Simulation summary

* GeSb2Se2Te2 [R3m, rhombohedral], two-dimensional crystal, layer count 1: PBEsol (remark: doubtful: it includes the strain energy of another functional's geometry) enthalpy of formation -0.13 eV/atom
* S6SnTaTi [R3, rhombohedral]: PET-OMAD-S (machine-learned potential) (remark: doubtful: it includes the strain energy of another functional's geometry) enthalpy of formation -0.92 eV/atom
* Br2Ca4I2Si [P-42m, tetragonal]: LDA enthalpy of formation -1.31 eV/atom
* GaAl2NAs2 [Imm2]: LDA (remark: doubtful: it includes the strain energy of another functional's geometry) enthalpy of formation -0.55 eV/atom